First-principles data

| formula | case | theory | remark | result |
|---|---|---|---|---|
| cubic diamond (carbon) | oxygen at a substitutional site (OC), charge +1, spin 1/2, about C3v symmetry, nucleus: O with 3 C at 1.53 Å, part of the defect, 2.11 Å from the atom with the most spin | hybrid DFT (HSE06) | - | principal ¹⁷O hyperfine value (smallest in size) -179 MHz; principal ¹⁷O hyperfine value (middle in size) -179 MHz; principal ¹⁷O hyperfine value (largest in size) -212 MHz; core-polarization part of the isotropic ¹⁷O hyperfine coupling 5.99 MHz |
| tetragonal P42/nmc phase of ZrO2 with 4.69% of the O sublattice left vacant without charge compensation | fully relaxed Zr32O61 supercell | HSE06 on r2SCAN+rVV10 geometries | the same calculation in r2SCAN+rVV10 missed its lab check | energy relative to the polar Pca21 phase 17.7 meV per formula unit |